Calculated properties

With r2SCAN-D4//ωB97X-D3(BJ), we obtain for the vapor-phase ligand metathesis of TaBr₅ with Si₂H₆ giving TaHBr₄ and SiH₃SiH₂Br (remark: not checked against measurements) a reaction enthalpy at 298 K of 34.0 kJ/mol. With r2SCAN-D4//PBE0-D3(BJ), we obtain for the gas-phase reaction Ge(OEt)4 + H2O → Ge(OH)(OEt)3 + EtOH (remark: not checked against measurements) a reaction enthalpy at 298 K of 4.4 kJ/mol. With CCSD(T)//ωB97X-D3(BJ), we obtain for the homogeneous gas-phase silylation step InCl₃ + Si₂H₆ → In(SiH₃)Cl₂ + SiH₃Cl (remark: not checked against measurements) a reaction enthalpy at 298 K of -32.2 kJ/mol. With CCSD(T)//ωB97X-D3(BJ), we obtain for the reaction of SiHCl₃ with HCl to form SiCl₄ and H₂ in the gas phase a reaction enthalpy at 298 K of -72.5 kJ/mol. Calculations on the gas-phase reaction Al(CH3)3 + cyclo[OSiH2OSiH2OSiH2] → Al(OSiH2OSiH2OSiH2CH3)(CH3)2 (second reactant: a molecular model of a siloxane ring of three Si; surface modeled: silica) with r2SCAN-D4//ωB97X-D3(BJ) (remark: not checked against measurements; the new group bends back onto the metal, which a surface may not allow) yield a reaction enthalpy at 298 K of -126.4 kJ/mol. With r2SCAN-D4//PBE0-D3(BJ), we obtain for the gas-phase reaction Al(Me-amd)(CH3)2 → Al(CH3)3 + CH3NCNCH3 (Me-amd: N,N'-dimethylacetamidinate) (remark: not checked against measurements) a reaction enthalpy at 298 K of 263.0 kJ/mol. Calculations on the gas-phase reaction Si(CH3)3(N(CH3)2) + Si(OH)(OSiH3)3 → Si(OH)(CH3)3 + Si(OSiH3)3(N(CH3)2) (second reactant: a molecular model of a lone silanol; surface modeled: silica) with PBE0-D3(BJ)//ωB97X-D3(BJ) (remark: not checked against measurements) yield a reaction enthalpy at 298 K of -7.8 kJ/mol. With rev-vdW-DF2//PBE0-D3(BJ), we obtain for the gas-phase reaction Mo(PhMe)2 → Mo(PhMe) + PhMe (remark: not checked against measurements) a reaction enthalpy at 298 K of 356.2 kJ/mol. With PBE0-D3(BJ)//ωB97X-D3(BJ), we obtain for the gas-phase protolysis Ti(N(CH3)2)4 + HCOOH → Ti(N(CH3)2)3(HCOO) + HN(CH3)2 (remark: the same calculation in ωB97M-V missed its lab check on transition metals' reaction enthalpies) a reaction enthalpy at 298 K of -75.3 kJ/mol. With r2SCAN+rVV10//PBE0-D3(BJ), we obtain for the gas-phase reaction Ni(Me-amd)2 → Ni(Me-amd) + Me-amd (Me-amd: N,N'-dimethylacetamidinate) (remark: not checked against measurements) a reaction enthalpy at 298 K of 372.3 kJ/mol. With PW6B95-D3(BJ)//ωB97X-D3(BJ), we obtain for the gas-phase abstraction pathway from Al(CH₃)₂Cl + CH₃ to Al(CH₂)(CH₃)Cl + CH₄ a reaction enthalpy at 298 K of -26.9 kJ/mol. Calculations on the gas-phase reaction Ti(C5Me5)(OMe)3 + H2 → TiH(OMe)3 + C5Me5H with ωB97M(2)//PBE0-D3(BJ) (remark: not checked against measurements) yield a reaction enthalpy at 298 K of 157.7 kJ/mol. With CCSD(T)//PBE0-D3(BJ), we obtain for the gas-phase reaction Ag(NEt2) → AgH + EtN=CHMe (remark: not checked against measurements) a reaction enthalpy at 298 K of 34.6 kJ/mol. Calculations on the gas-phase reaction Rh(iPr-amd)(C2H4)2 + NH3 → Rh(NH2)(C2H4)2 + HiPr-amd (iPr-amd: N,N'-diisopropylacetamidinato) with PBE0-D3(BJ) (remark: not checked against measurements) yield a reaction enthalpy at 298 K of 115.8 kJ/mol and a reaction entropy at 298 K and 1 bar of 63 J/(mol K). Calculations on the gas-phase abstraction Ir(EtCp)(cod) + H → Ir(cyclo[C(CH2CH2)CHCHCHCH])(cod) + H2 (cod: 1,5-cyclooctadiene) with PW6B95-D3(BJ)//ωB97X-D3(BJ) (remark: the same calculation in ωB97M-V missed its lab check on transition metals' reaction enthalpies) yield a reaction enthalpy at 298 K of -10.4 kJ/mol. With CCSD(T)//ωB97X-D3(BJ), we obtain for the gas-phase reaction Si(CH3)3(OCH3) + Si(OH)(NH2)3 → Si(CH3)3(OSi(NH2)3) + CH3OH (second reactant: a molecular model of a silanol on nitride; surface modeled: silicon nitride) (remark: not checked against measurements) a reaction enthalpy at 298 K of -19.3 kJ/mol. Calculations on the gas-phase reaction SeEt2 + HF → SeEtF + C2H6 with ωB97M(2)//PBE0-D3(BJ) (remark: not checked against measurements) yield a reaction enthalpy at 298 K of 58.5 kJ/mol. With r2SCAN-D4//PBE0-D3(BJ), we obtain for the gas-phase reaction TaH(OEt)4 → Ta(OEt)3 + EtOH (remark: not checked against measurements) a reaction enthalpy at 298 K of 274.9 kJ/mol. With PBE0-D3(BJ), we obtain for the gas-phase reaction PH2Et → PH + C2H6 (remark: not checked against measurements) a reaction enthalpy at 298 K of 192.6 kJ/mol and a reaction entropy at 298 K and 1 bar of 135 J/(mol K). Calculations on the gas-phase reaction Ru(EtCp)Et(CO)2 + NH3 → RuEt(NH2)(CO)2 + EtCpH with PBE0-D3(BJ) (remark: not checked against measurements) yield a reaction enthalpy at 298 K of 197.2 kJ/mol and a reaction entropy at 298 K and 1 bar of 48 J/(mol K). Calculations on the gas-phase reaction Si(CH3)3(OCH3) + Si(NH2)4 → Si(CH3)3(NHSi(NH2)3) + CH3OH (second reactant: a molecular model of an amino group; surface modeled: silicon nitride) with PW6B95-D3(BJ)//ωB97X-D3(BJ) (remark: not checked against measurements) yield a reaction enthalpy at 298 K of 34.9 kJ/mol. With PBE0-D3(BJ)//ωB97X-D3(BJ), we obtain for the bimolecular gas-phase addition step CH₄ + MoO₂Cl₂ → Mo(CH₃O)(OH)Cl₂ (remark: not checked against measurements) a reaction enthalpy at 298 K of 100.9 kJ/mol. Calculations on the gas-phase reaction AsEt3 + HF → AsEt2F + C2H6 with CCSD(T)//PBE0-D3(BJ) yield a reaction enthalpy at 298 K of -39.9 kJ/mol. With CCSD(T)//PBE0-D3(BJ), we obtain for the gas-phase reaction Zn(C2H5)F → Zn(C2H5) + F (remark: not checked against measurements) a reaction enthalpy at 298 K of 541.4 kJ/mol.